{"formula": "silicon carbide", "sg": "P3m1, No. 156", "case": "substitutional N impurity at the C site (site 5 of 5), 1 in 20", "experiment": "undoped SiC (phase not stated): band gap 2.86 eV (single crystal, 300 K, optical absorption)", "xc": "LAK", "theoretical widest gap near the Fermi level [eV]": 2.348, "theoretical gap between filled and empty levels [eV]": 0.000}
{"formula": "WMo3S6Se2", "sg": "P3m1", "xc": "PBE+D3(BJ)", "theoretical widest gap near the Fermi level [eV]": 0.461, "theoretical gap between filled and empty levels [eV]": 0.461}
{"formula": "PbSi4Ge5", "sg": "I-4, No. 82", "xc": "B3LYP", "theoretical widest gap near the Fermi level [eV]": 1.482, "theoretical gap between filled and empty levels [eV]": 1.482}
{"formula": "HfZr3O8", "sg": "Amm2, No. 38", "case": "neutral Hf antisite on the Zr site (site 1 of 2), 24-atom cell", "xc": "mBJ", "theoretical widest gap near the Fermi level [eV]": 5.220, "theoretical gap between filled and empty levels [eV]": 5.220}
{"formula": "In3AlO6", "sg": "R3, No. 146", "case": "neutral In vacancy (site 2 of 3), 40-atom cell", "xc": "PBE", "theoretical widest gap near the Fermi level [eV]": 1.247, "theoretical gap between filled and empty levels [eV]": 0.105}
{"formula": "Rh2O3(II)-type alumina", "case": "neutral Al vacancy, 40-atom cell", "experiment": "undoped Al2O3 (α, R-3c): band gap 8.7 eV (single crystal)", "xc": "PBE", "theoretical widest gap near the Fermi level [eV]": 4.917, "theoretical gap between filled and empty levels [eV]": 0.029}
{"formula": "Cs2SnBr3I3", "sg": "Fmm2, No. 42", "experiment": "Cs2SnBr3I3 (cubic, Fm-3m): band gap 1.43 eV", "xc": "PBE0", "theoretical widest gap near the Fermi level [eV]": 2.373, "theoretical gap between filled and empty levels [eV]": 2.167}
{"formula": "boron nitride", "sg": "Cmc21, No. 36", "case": "neutral B vacancy, under -3% of biaxial strain in the (10-10) plane, 32-atom cell", "experiment": "undoped BN (phase not stated): band gap 6.4 eV (300 K, indirect)", "xc": "PBEsol", "theoretical widest gap near the Fermi level [eV]": 4.282, "theoretical gap between filled and empty levels [eV]": 0.000}